Q: What does DFT (r2SCAN) give for LiAlS4 (P21/c)?
A: The ΔH_f is -0.87 eV atom⁻¹.

Task: estimate the r2SCAN with the coupling to phonons result for C15 CaPt2 (Fd-3m).
Answer: electronic specific heat coefficient γ calculated with r2SCAN 7.65 mJ/(mol K²)

Task: estimate the r2SCAN+D4 result for rhombohedral LaGaGeI (R-3m).
Answer: mass per unit volume 5.64 g/cm3

Task: estimate the hybrid DFT (HSE06) result for tetragonal NaAgTe (P4/nmm).
Answer: theoretical bandgap 1.27 eV